AM05 gives the tetragonal SnInMg₂Sr (1 0 0) surface (No. 107) (4.7 Å thick film) a work function Φ of 2.9 eV.
In the lab, undoped ZrSiO4 (amorphous) shows a band gap of 6.0 eV. DFT-r2SCAN predicts that the point defect Cd_Si in reidite (ZrSiO₄) (sublattice concentration 1/8) has a theoretical largest gap near EF of 4.076 eV and a theoretical HOMO-LUMO energy gap ΔEHL of 0.000 eV.
PBEsol+DMFT gives the point defect Mn_Al (site 1 of 2) in D022 Al₃V (dopant: Mn, 16.7%) a max. long-lived d moment (PM state) of 3.081 Bohr magnetons and a largest instantaneous d-shell magnetic moment of 3.329 Bohr magnetons.
DFT-HSE06 gives the point defect Al_Sn⁰ in tetragonal SnAlSc₆ (No. 123) (32-atom host supercell, chemical potentials taken from the elemental phases) (remark: doubtful: it includes the strain energy of another functional's geometry) a defect formation enthalpy ΔHf of 0.6 eV.
HSEsol gives orthorhombic NiCo₂AgF₈ (No. 65) (remark: not the ground state) a maximum local spin moment of 2.850 Bohr magnetons.
HISS predicts that the trigonal Al₂NiTi (112̄0) surface (No. 156) (9.8 Å thick film) has a work function Φ of 3.6 eV.
mTASK predicts that monoclinic AlSc₄YN₆ (No. 6) has a theoretical largest gap near EF of 1.169 eV and a theoretical HOMO-LUMO energy gap ΔEHL of 1.169 eV.
DFT-PBEsol predicts that the point defect In_P⁰ (site 1 of 2) in monoclinic AlIn₃P₃As (No. 8) (32-atom host supercell, chemical potentials taken from the elemental phases) (remark: doubtful) has a defect formation enthalpy ΔHf of 2.7 eV.
DFT-HSE06 predicts that Li3Hg2In3Se6S2 (P1) has a polycrystalline shear modulus in the Voigt-Reuss-Hill approximation of 16.11 GPa, a Young's modulus (Voigt–Reuss–Hill average) of 42.43 GPa, a mixing enthalpy with respect to P4̄ Li₃Hg₂In₃Se₈ and P4̄ Li₃Hg₂In₃S₈ of 2.189 meV per atom, a Poisson's ratio νH in the Hill approximation of 0.317, a longitudinal wave velocity of the polycrystalline aggregate of 3.408 km/s and a polycrystalline shear wave velocity of 1.765 km/s.
AM05 predicts that the rhombohedral BiAuPd₄Mg₂ (112̄0) surface (No. 166) (11.3 Å thick film) has a work function Φ of 4.1 eV.
DFT-r2SCAN predicts that a (001) slab of Sr₂SbBr (roughly 10 Å in thickness, corresponding to a {100} face of the cubic parent) has an E_vac − E_VBM of 3.9 eV.
LAK predicts that the point defect Vac_Mg⁰ (next to 6 Ag and 8 Mg) in rhombohedral Ag₃Mg₄ (No. 148) (supercell of 28 atoms) has an electronic density of states near the Fermi level (within about 0.4 eV) of 0.299 states/eV per atom.
DFT-r2SCAN gives tetragonal PtRh (No. 141) a mean atomic volume of 14 A^3/atom.
PET-MAD-S 1.6 (machine-learned potential) predicts that the point defect Br_Te in stannite SnHgCu₂Te₄ (sublattice concentration 1/16) has an energy of substitution of -0.1 eV.
DFT-PBEsol gives trigonal TlBaAs (No. 156) an average electron effective mass of 0.30 m₀.
PET-MAD-S 1.6 (machine-learned potential) gives tetragonal Zn₄AgAu₅ (No. 123) a single-crystal elastic constant C44 of 44.71 GPa and a Poisson's ratio νH in the Hill approximation of 0.424.